Computed values

Ru₃Zn (P6̄m2, No. 187) by r²SCAN => colour CIELAB (L*) 88, colour CIELAB (a*) 0.00, colour CIELAB (b*) 4, colour CIELAB (C*) 4
Ag5ZnAl6 (Cmmm) by r²SCAN => colour CIELAB (L*) 91, colour CIELAB (a*) 2, colour CIELAB (b*) 8, colour CIELAB (C*) 8
Ag₄BrF₃ (Cmmm, No. 65) by r²SCAN => colour CIELAB (L*) 50, colour CIELAB (a*) -3, colour CIELAB (b*) -1, colour CIELAB (C*) 3
Sc4AsS2 (Cmcm) by r²SCAN => colour CIELAB (L*) 71, colour CIELAB (a*) 1, colour CIELAB (b*) 7, colour CIELAB (C*) 7